First-principles data

Q: What does r²SCAN give for Rb12IClBr10 [C2/m]?
A: The Cl–neighbour distance averaged over the 8 closest atoms is 3.517 Å and the I–neighbour distance averaged over the 8 closest atoms is 3.676 Å.